1. alpha-quartz SiO2 in P3221, Os(Si) center, charge +1, spin 1/2, about C2 symmetry, nucleus: Os with 4 O at 1.80 to 1.83 Å, part of the defect and with the most spin: DD-PBE0 on HSE06 geometries (remark: transition-metal guests' couplings missed their lab check; much of the isotropic part may be the PAW potential's error; the PAW potential made test molecules' isotropic parts too large; the orbital term is left out, and may be large; the isotropic part lacks core polarization) ¹⁸⁹Os isotropic hyperfine coupling constant -590 MHz
2. Ru(0001) with 1.0 Cl per nm² on its terrace, etch step *RuO3 + *Cl → RuO3Cl(g) (the Ru is an adatom, and takes Cl from the terrace), 1.01 nm² cell: rev-vdW-DF2//r2SCAN+rVV10 (remark: not checked against measurements; the open-shell product is less sure) ΔE to the separated products 6.17 eV
3. CuAl2 in I4/mcm, (112) surface, outer planes as cut: Al/Al/Al2Cu2/Al at depths of 0.0/0.8/1.4/2.1 Å, axes: 6.0 × 6.0 × 4.9 Å: rev-vdW-DF2 (remark: not checked against measurements) γ_surf (at mid-range chemical potentials) 1.17 J/m², γ_surf (Al-poor limit) 1.18 J/m², γ_surf (Al-rich limit) 1.16 J/m²
4. gas-phase dissociation MoCpCl(CO)3⁻ → MoCl(CO)3 + Cp⁻: ωB97M-V//ωB97X-D3(BJ) (remark: not checked against measurements) energy of dissociation at 0 K 3.14 eV
5. Ti-site Na in amorphous Ti42Si8N50, site-averaged: DFT-r2SCAN (remark: not checked against measurements; a learned potential made the glass) energy of substitution with Na and Ti chemical potentials taken from the bulk elements 1.87 eV
6. transition state for diffusion of C into the Si-terminated C54-TiSi2(111) surface, axes a < b < c, 1.5 C atoms/nm², between its most stable site on the surface and that up to 2.15 Å deep: rev-vdW-DF2 (remark: the clean surface is partly reconstructed) C height above the topmost atoms of the clean surface -0.54 Å, shortest d(C–Si) 1.81 Å, shortest d(C–Ti) 1.99 Å, Bader charge on C -1.72 e
7. one extra H2O molecule (intact or dissociated into two OH groups) in low-density a-InGaZnO4 (4.75 g/cm³), at a site beside a void where it rests at charge 0 as two hydroxyls, with O bonded to Zn at 2.08 Å, Zn at 2.13 Å, Zn at 2.16 Å, and O bonded to Zn at 1.99 Å, In at 2.12 Å: DFT-HSE06 (remark: a learned potential made the glass; not checked against measurements, and a related check on crystals missed; one site in one model) total energy of the two-hydroxyl configuration minus that of the molecular configuration -1.04 eV
8. amorphous In-Ga-Zn-O (In:Ga:Zn = 4:2:3), O atom (neighbours Ga at 1.93 Å (which has 4 O), Zn at 1.94 Å (3 O), Zn at 2.00 Å (4 O), Zn at 2.16 Å (4 O); 2.61 Å from the defect) at an O vacancy (charge +2; the missing O was bonded to 2 In and 2 Zn; nearest metals Zn at 2.3 Å, In at 2.5 Å, Zn at 2.6 Å, In at 3.1 Å and In at 3.3 Å): r2SCAN with half a core hole (remark: such values missed their lab check; a learned potential made the glass) O K-edge XANES onset shift (same atom, with defect minus without) -0.26 eV, O K-edge absorption centroid shift relative to the same atom without the defect -0.22 eV